Simulation summary

Task: estimate the PBEsol+DMFT result for Ti on the Ta site (Ti_Ta) in copper(II) tantalate (space group P-1) (1/8 substitution) (remark: not the ground state; doubtful: the cell may not be fully relaxed).
Answer: largest lasting moment of a d shell in the paramagnet 0.728 μB and largest instantaneous moment of a d shell 0.921 μB